BEEF-vdW run on Sr₄Zn₂SbP₃ (space group Cm) (remark: doubtful: it includes the strain energy of another functional's geometry) finished: energy of mixing from Sr2ZnSb2 and Sr2ZnP2 in the Ibam structure = 25.79 meV/atom